## Nb4CuSi [P4/mcc], dilute Pd solute
r2SCAN meta-GGA results
remark: it replaces Cu
solution energy at the solubility limit: 0.71 eV
solute relaxation volume: 3.9 Å³ per solute atom

## Ti6C2O [P42/mnm, No. 136], dilute Sc atom occupying a Ti lattice site
r2SCAN meta-GGA results
solution energy at the solubility limit: 1.06 eV
solute relaxation volume: 4.7 Å³ per solute atom

## Zn7Nb6 [R-3m, No. 166], isolated Hf impurity
r2SCAN meta-GGA results
remark: it replaces Nb
solution energy at the solubility limit: -0.16 eV
solute relaxation volume: 3.2 Å³ per solute atom

## gamma titanium monoaluminide, isolated Ga impurity
r2SCAN meta-GGA results
remark: it replaces Al
solution energy at the solubility limit: 0.07 eV
solute relaxation volume: -1.6 Å³ per solute atom

## AlB2-type titanium diboride [P6/mmm, No. 191], dilute O atom occupying a B lattice site
r2SCAN meta-GGA results
solution energy at the solubility limit: 6.86 eV
solute relaxation volume: 3.7 Å³ per solute atom
strongest solute–vacancy binding energy among neighboring sites: 3.26 eV

## ordered Zr0.5Ti0.5N [P4/mmm, No. 123], isolated Sr impurity
r2SCAN meta-GGA results
remark: it replaces Ti
solution energy at the solubility limit: 1.06 eV
solute relaxation volume: 11.4 Å³ per solute atom

## Al12Mn5Eu2 [R-3m, No. 166], isolated Sn impurity
r2SCAN meta-GGA results
remark: it replaces Mn
solution energy at the solubility limit: 0.92 eV
solute relaxation volume: 8.6 Å³ per solute atom

## ScCoSr2AsO3 [P4/nmm, No. 129], isolated Ta impurity
r2SCAN meta-GGA results
remark: it replaces Sc
solution energy at the solubility limit: 1.47 eV
solute relaxation volume: -3.6 Å³ per solute atom

## Sn2Mn3 [Pnma, No. 62], isolated Ir impurity
r2SCAN meta-GGA results
remark: it replaces Mn
solution energy at the solubility limit: 0.26 eV
solute relaxation volume: -0.4 Å³ per solute atom
magnetic moment of the solute atom: 0.3 μ_B

## InBa2 [Pnma, No. 62], isolated Sn impurity
r2SCAN meta-GGA results
remark: it replaces In
solution energy at the solubility limit: 0.04 eV
solute relaxation volume: 1.4 Å³ per solute atom

## GaCoZr [P-62m, No. 189], isolated Al impurity
r2SCAN meta-GGA results
remark: it replaces Ga
solution energy at the solubility limit: 0.36 eV
solute relaxation volume: 0.8 Å³ per solute atom

## Ti4CN3 [Pm-3m], dilute Te solute
r2SCAN meta-GGA results
remark: it replaces N
solution energy at the solubility limit: 7.46 eV
solute relaxation volume: 22.9 Å³ per solute atom

## W7Ti [P4/mmm, No. 123], isolated Al impurity
r2SCAN meta-GGA results
remark: it replaces W
solution energy at the solubility limit: 0.87 eV
solute relaxation volume: -0.4 Å³ per solute atom

## ruthenium oxide [P42/mnm, No. 136], dilute Ti atom occupying a Ru lattice site
r2SCAN meta-GGA results
solution energy at the solubility limit: 0.55 eV
solute relaxation volume: 0.3 Å³ per solute atom

## L10 PdMn, isolated Cu impurity
r2SCAN meta-GGA results
remark: it replaces Mn
solution energy at the solubility limit: -0.34 eV
solute relaxation volume: -3.1 Å³ per solute atom
magnetic moment of the solute atom: 0.1 μ_B

## Nb4AlC3 [P63/mmc], dilute O solute on C's site
r2SCAN meta-GGA results
solution energy at the solubility limit: 1.73 eV
solute relaxation volume: 1.3 Å³ per solute atom